DFT results

Q: What does r²SCAN+rVV10 give for BiInTe in P-3m1?
A: The mass per unit volume is 6.86 g/cc, the energy above the convex hull of competing phases is 37 meV/atom, the atomisation energy per atom is 2.83 eV/atom and the density of states at the Fermi energy is 0.04 per eV per atom.